DFT results

At the transition-state theory on r2SCAN+rVV10 level, the reaction MoCl5 → MoCl4* + Cl* at a full inhibitor layer of N,N-dimethylaniline (bound by PhNMe2 → C8H10N* + ½ H2; 2.0 per nm²) on clean Mo(110) (10 Pa gas pressure, 1.54 nm² cell) (remark: not checked against measurements; with estimated vibrations) shows a log10 of the gross forward rate per site in s⁻¹ at 400 °C, not corrected for the reverse reaction of 4.1.
According to transition-state theory on r2SCAN+rVV10, the reaction Ru(tmm)(CO)3 → Ru(tmm)(CO)2* + CO* (Ru(tmm)(CO)3 = tricarbonyl(trimethylenemethane)ruthenium) at a full inhibitor layer of trimethoxy(propyl)silane (bound by Si(nPr)(OMe)3 → SiC5H13O2* + CH3O*; 1.7 per nm²) on pristine (100) surface of TiN (10 Pa gas pressure, 1.78 nm² cell) (remark: not checked against measurements; its electronic state is in doubt; no saddle was found; the products lie above the transition state; with estimated vibrations) has a log10 of the gross forward rate per site in s⁻¹ at 250 °C, not corrected for the reverse reaction of -2.5.
At the transition-state theory on r2SCAN+rVV10 level, the reaction MoCl5 → MoCl4* + Cl* at a full inhibitor layer of aniline (bound by aniline → C6H6N* + H*; 1.4 per nm²), less one molecule per cell, on dried a-SiO2 with strained, exposed Si sites and 1.4 free OH/nm² (10 Pa gas pressure, 1.45 nm² cell) (remark: not checked against measurements; one patch of a glass that a learned potential made; the slab has a lower form; with estimated vibrations) shows a log10 of the gross forward rate per site in s⁻¹ at 400 °C, not corrected for the reverse reaction of 4.1.
At the transition-state theory on optB88-vdW//r2SCAN+rVV10 level, the reaction MoO2Cl2 → MoO2Cl* + Cl* on unpassivated a-HfO2 slab without adsorbates (10 Pa gas pressure, 1.19 nm² cell) (remark: r2SCAN+rVV10 missed its lab check on sticking probabilities; no saddle was found; one patch of a glass that a learned potential made; the path is probably at a poor site) shows a log10 of the gross forward rate per site in s⁻¹ at 250 °C, not corrected for the reverse reaction of 4.2.